First-principles data

Calculations on RbPbTmCl<sub>6</sub> [P312, trigonal] with r2SCAN+rVV10 (remark: 4f levels left out) yield a calculated E<sub>g</sub> (with SOC) of 4.02 eV and a calculated lowest direct bandgap including spin-orbit interaction of 4.02 eV.

With GW (G0W0 from HSE06), we obtain for AgHg<sub>2</sub>BSe<sub>4</sub> [I-4, tetragonal] a calculated E<sub>g</sub> (with SOC) of 0.85 eV and a calculated lowest direct bandgap including spin-orbit interaction of 0.85 eV.

With r²SCAN, we obtain for Tl<sub>3</sub>NpBr<sub>2</sub>F<sub>6</sub> [P-3m1, trigonal] a calculated E<sub>g</sub> (with SOC) of 0.31 eV.

Calculations on PuCl6 [R-3] with r2SCAN+rVV10 yield a calculated E<sub>g</sub> (with SOC) of 0.50 eV.

Calculations on a random alloy of Cd0.75Zn0.25SnAs2 [I-42d] with HSE yield a calculated E<sub>g</sub> (with SOC) of 0.30 eV and a calculated bandgap bowing coefficient b of 0.12 eV.

Calculations on Li2TlTmCl6 [R-3] with HSE (remark: 4f levels left out) yield a calculated E<sub>g</sub> (with SOC) of 5.14 eV and a calculated lowest direct bandgap including spin-orbit interaction of 5.43 eV.

Calculations on Na<sub>2</sub>DyBiS<sub>4</sub> [P2/m, monoclinic] with HSE (remark: 4f levels left out) yield a calculated E<sub>g</sub> (with SOC) of 2.22 eV and a calculated lowest direct bandgap including spin-orbit interaction of 2.35 eV.

With r²SCAN, we obtain for Ag<sub>2</sub>IrF<sub>6</sub> [P4<sub>2</sub>/mnm, tetragonal] a calculated E<sub>g</sub> (with SOC) of 0.53 eV.